Computed values

tetragonal lutetium orthovanadate (100) grown on indium monoselenide (0001) (P6$_3$/mmc)
functional: r²SCAN+rVV10
work of separation: 0.274 J/m2
d$_{min}$ (film–substrate): 3.10 Å
interface dipole potential: -0.0669 eV